DFT results

At the DFT-PBE level, Nb2Se5 (Cmmm) shows a ρ of 4.602 g/cm^3, an average nearest-neighbor distance ⟨d_NN⟩ of 2.516 Å, a cell parameter a of 4.993 Å, a lattice parameter b of 16.76 Å, a c-axis length of 5.008 Å and a d_avg (Se site to first-shell neighbours) of 2.565 Å.